First-principles data

1. Cl2I2Pb in No. 15: DFT-HSE06 calculated E_g 2.00 eV
2. O6Sc2W in No. 136: DFT-r2SCAN magnetic moment per atom 0.00 μB/atom
3. SrNb2O6 in Pbcn: DFT-HSE06 formation enthalpy -2.96 eV per atom
4. MnTeS in P3m1, (0001) surface: r²SCAN+rVV10 E_surf 0.24 J m-2